* ScAl$_{7}$N$_{8}$ (Cm), In dopant on an Al site, ordered alloy, Wyckoff position 2a, coordinated by 4 N at an average distance of 1.91 Å: r²SCAN (remark: this charge state isn't settled) closest indium–nitrogen distance, charge state +1 2.09 Å, distance of the In atom from the lattice site, charge +1 0.06 Å
* GaAl$_{7}$N$_{8}$ (Cm), In dopant on a Ga site, chemically ordered alloy: HSE closest indium–nitrogen distance, charge state 0 2.08 Å, distance of the In atom from the lattice site, charge 0 0.01 Å
* YAl$_{3}$N$_{4}$ (Cm), In dopant on an Y site, chemically ordered alloy: HSE (remark: this charge state isn't settled) closest indium–nitrogen distance, charge state +1 2.08 Å, distance of the In atom from the lattice site, charge +1 0.16 Å, closest indium–nitrogen distance, charge state 0 2.07 Å, distance of the In atom from the lattice site, charge 0 0.05 Å